Simulation summary

HSE06 predicts that Cu2InGaS4 (I-42m) (at 4.5 GPa) has an average volume per atom of 19.0 Å³/atom.